Lu2Fe3Si5 (Ibam) by DFT (PBE) => volume 14.4 Å³/atom
In3AlN4 (Pm) by LAK => mean electron mass 0.14 m_e
HfNi5 (F-43m) by DFT (PBE) => volume 12.4 Å³/atom
WSe3 (tungsten triselenide) (P4/ncc) by DFT (r2SCAN) => hole mass (harmonic mean over directions) 0.821 m_e
SbB7N8 (Cm), +1.5% uniaxial strain along [010] by PBE+D3(BJ) => computed band gap 0.00 eV
Au2Ag3Pd3In2 (Pm), Pm order with 58% unlike pairs by DFT (PBE) (remark: doubtful: it includes the strain energy of another functional's geometry) => energy relative to the Pm order with 67% unlike pairs 6.863 meV/atom
B1 scandium mononitride by SevenNet-0 (machine-learned potential) => shear modulus (Hill average) 97.30 GPa, Young's modulus (Hill average) 246.1 GPa, elastic constant C11 285.0 GPa, elastic constant C12 118.6 GPa, elastic constant C44 108.0 GPa, Poisson's ratio (Hill average) 0.264
HfTiO4 (hafnium titanate) (F-43m) by DFT (PBE) (remark: without LO-TO splitting) => top optical phonon 972 cm-1
CSi5 (P3m1) by DFT (PBEsol) => volume 16.6 Å³/atom
BaLa3As3S (P-6m2) by DFT (PBEsol) (remark: doubtful: the cell is unstable against strain in DFT) => elastic constant C11 57.54 GPa, elastic constant C12 77.71 GPa, elastic constant C13 17.50 GPa, elastic constant C33 102.0 GPa, elastic constant C44 17.38 GPa
ScBP2 (P-3m1), -1.5% uniaxial strain along [0001] by PBE+D3(BJ) => density of states within about 0.2 eV of the Fermi level 0.455 states/eV per atom, energy relative to the unstrained cell 2.649 meV/atom, uniaxial stress, positive in tension -4.221 GPa
GeSi2 (P-3m1), -1% biaxial strain in the (0001) plane by HSE06@PBE => computed band gap 1.03 eV